[BEEF-vdW] BeMg3Te4 (P-43m): formation energy = -0.71 eV atom⁻¹
[PBEsol] Li2TaNbO6 (Amm2), +1% biaxial strain in the (001) plane: E_strain = 1.210 meV/atom, mean in-plane stress σ_∥ (positive = tensile) = 1.390 GPa
[MACE-MPA-0 (machine-learned potential)] Y2SiSe (I4_1/amd): softest optical mode frequency at q = 0 (negative if unstable) = 83.03 cm^-1
[r2SCAN] InAl4As3Sb2 (Imm2): aggregate compressional wave velocity V_P = 5.064 km s⁻¹, polycrystalline shear wave velocity = 2.872 km s⁻¹, θ_D from the mean sound velocity = 318.9 K